Computed values

Q: What does r2SCAN-D4 give for Rh2(acetylenedicarboxylate)(acetylenedicarboxylate)(pyrazine)?
A: The E_bind(CF₄) is 21.7 kJ mol⁻¹, the E_bind(NF₃) is 16.6 kJ mol⁻¹, the E_bind(CHF₃) is 29.2 kJ mol⁻¹ and the limiting pore diameter is 5.7 angstrom.

Task: estimate the r²SCAN result for Ba₂InPd₂(121) surface in Immm.
Answer: surface energy 0.6 J/m^2

Task: estimate the DFT code (r2SCAN, Freysoldt) result for defect complex of a threefold-coordinated vacancy with adjacent tin and strontium impurities in HfO₂ at Δμ(O) = −3 eV.
Answer: optical trap depth of the first electron 3.15 eV and binding energy 2.80 eV

Task: estimate the DFT code (PBEsol) result for Si: silicon with 2 B added and 4 Si removed, in charge state −1, structure 2b4231.
Answer: energy relative to the starting structure -3.25 eV

Task: estimate the r2SCAN+rVV10 result for Y(TeO3)F in P21/m.
Answer: ρ_calc 4.51 g cm⁻³, formation energy with respect to competing phases 57 meV atom⁻¹ and E_coh 5.41 eV/atom

Task: estimate the r²SCAN result for sodium lanthanum titanate in P2₁/m.
Answer: cell volume per atom 12 Å3/atom

Task: estimate the VASP (mBJ) result for 1 µm of AlGaAs2, doped to 1e15 cm⁻³ (remark: an upper limit).
Answer: common logarithm of the tunnelling current at the onset of breakdown -20 A/cm²

Q: What does r2SCAN+rVV10 give for Ba₃Ir₄Sn₄(310) surface in I4̄3m?
A: The surface energy is 1.2 J/m^2.

Task: estimate the VASP (PBEsol with hybrid band edges) result for GaAs, doped with 10^18.5 cm⁻³ Zn, grown at 750 °C with anion share 0.5 and 10^−1 bar of hydrogen, annealed at 450 °C.
Answer: log10 of the p-type carrier density in 1/cm³ 18.50, base-10 logarithm of the compensating charge per cubic centimeter 14.41 and supersaturation of the dopant -0.539 eV

Q: What does r2SCAN+rVV10 give for the (10-10) surface of Rh2Pb3 in P-3m1?
A: The WF is 4.0 eV.

Q: What does r²SCAN give for Be₄N₁₂P₆S in P1?
A: The shear elastic modulus is 90 GPa and the modulus of elasticity in tension is 218 GPa.

Q: What does r2SCAN+rVV10 give for BiO₈Sb₂Tl in C2?
A: The cell volume per atom is 13 Å3/atom.

Task: estimate the r2SCAN+rVV10 result for ILiO₆Sn in P312.
Answer: enthalpy of formation -1.2 eV/atom

Task: estimate the r²SCAN result for Sc2HfO4I2 in P-3m1.
Answer: ion-clamped dielectric constant (r²SCAN) 5.22

Task: estimate the the learned potential PET-MAD, at its own relaxed structure and not DFT's result for LaW4Al8 in I4/mmm.
Answer: equilibrium volume predicted by a machine-learned interatomic potential 17.46 Å3/atom, MLIP formation energy (MLIP-relaxed structures) -0.176 eV/atom and formation energy with respect to competing phases, with relaxations and energies from the same ML interatomic potential 86 meV atom⁻¹

Q: What does r²SCAN give for MgTiF6 in R-3?
A: The ρ_calc is 2.93 g cm⁻³, the formation energy with respect to competing phases is -63 meV atom⁻¹ and the E_coh is 5.22 eV/atom.